rhombohedral Sn₃P₄ (112̄0) surface (R3̄m, No. 166), 4.1 Å film by DFT-PBEsol (remark: doubtful) -> density of states within about 0.2 eV of the Fermi level 0.391 states/eV per atom
trigonal ZnMgS₂ (112̄0) surface (P3m1, No. 156), 3.9 Å film by PBEsol+D3 -> electron affinity 3.20 eV
monoclinic Au₄PdSc (010) surface (C2/m, No. 12), 4.3 Å film by DFT-HSE06 (remark: doubtful: it includes the strain energy of another functional's geometry) -> surface energy 1.15 J/m²
Ta2NbV2N5 (P3m1), neutral V-on-Ta antisite (site 1 of 2), 40-atom cell by DFT-PBEsol -> density of states within about 0.4 eV of the Fermi level 0.178 states/eV per atom
tetragonal Al₄Ti₂Y (I4/mmm, No. 139), neutral titanium vacancy, 28-atom cell by DFT-r2SCAN -> density of states within about 0.4 eV of the Fermi level 0.834 states/eV per atom
monoclinic BiSbSSe₂ (Cm, No. 8) by PET-OMat-S+D3(BJ) (machine-learned potential) -> formation energy -0.35 eV per atom
cubic Ga₂Mg₆N (111) surface (Fm3̄m, No. 225), 14.9 Å film by MS-PBEl -> density of states within about 0.2 eV of the Fermi level 0.441 states/eV per atom
tetragonal Al₂GaP₂Sb (100) surface (I4̄m2, No. 119), 8.0 Å film by DFT (LDA) -> ionization potential 5.00 eV
cubic SrY₂O₄ (strontium yttrium oxide) (Fd3̄m, No. 227), indium substituting for yttrium, 1 in 8 by DFT (LDA) (remark: doubtful: it includes the strain energy of another functional's geometry) -> substitution energy 5.29 eV
monoclinic LaAlO₃ (lanthanum aluminate) (C2/c, No. 15), (001) slab, 11.3 Å film by DFT-HSE06 -> computed band gap 4.61 eV [experimental value: bulk LaAlO3 (perovskite): band gap = 5.6 eV (d-state bandgap)]
monoclinic GaAl₃AsP₂Bi (Cm, No. 8) by DFT-HSE06 -> computed band gap 0.79 eV
monoclinic Sn₂GeSi₄C₃ (Cm, No. 8) by OFR2 (remark: doubtful: it includes the strain energy of another functional's geometry) -> energy of mixing from Sn3Si4C3 and Ge3Si4C3 in the Cm structure -1.812 meV/atom
L12 Pd3Sn (Pm-3m), Ta substituting for Pd, 1 in 24 by r2SCAN+SOC (remark: doubtful: it includes the strain energy of another functional's geometry) -> substitution energy 1.12 eV
trigonal GaAlN₂ (P3m1, No. 156), neutral aluminum vacancy (site 1 of 2), 32-atom cell, from the pure elements by PBEsol+D3 (remark: doubtful: it includes the strain energy of another functional's geometry) -> formation energy 9.34 eV
Ga₃PtRu₂, (010) film, about 13 Å thick ({110} on the underlying cubic axes), with Cu for the outermost Ru by DFT-r2SCAN (remark: doubtful) -> density of states within about 0.2 eV of the Fermi level 0.425 states/eV per atom
orthorhombic Ti₂CaO₄ (Cmcm, No. 63), barium substituting for calcium, 1 in 6 by BEEF-vdW -> density of states within about 0.4 eV of the Fermi level 0.447 states/eV per atom
VS (Pnma), (110) surface, 5.5 Å film by PET-OMat-S (machine-learned potential) -> surface energy 1.06 J/m²
triclinic Sc₅SbTe₅ (P1̄, No. 2) by MS-B86bl -> density of states within about 0.4 eV of the Fermi level 0.405 states/eV per atom
cubic Co₂NbMg (110) surface (Fm3̄m, No. 225), 4.2 Å film by DFT-r2SCAN -> computed band gap 0.00 eV
monoclinic InAlSc₂N₄ (Pm, No. 6) by DFT-r2SCAN -> transverse speed of sound in a polycrystal 3.537 km/s, elastic Debye temperature 495.2 K
monoclinic Zn₂NiY₃ (P2/m, No. 10) by DFT-r2SCAN -> volume 21.3 Å³ per atom
BaCaTe4 (P4/nbm) by PET-MAD-S 1.6 (machine-learned potential) -> elastic constant C44 19.13 GPa, Poisson's ratio (Hill average) 0.259, longitudinal speed of sound in a polycrystal 3.321 km/s, transverse speed of sound in a polycrystal 1.895 km/s, elastic Debye temperature 191.1 K
trigonal Hf₄Se₇Te (P3m1, No. 156), arsenic substituting for selenium (site 6 of 7), 1 in 21 by r2SCAN+D3(BJ) -> substitution energy 2.29 eV
rhombohedral Hf₂BiNaO₆ (R3, No. 146), nitrogen substituting for oxygen (2-fold site), 1 in 18 by DFT-HSE06 -> computed widest gap near the Fermi level 2.248 eV, computed gap between filled and empty levels 1.390 eV, net spin moment of the cell 1 μB, largest spin moment on one atom 0.523 μB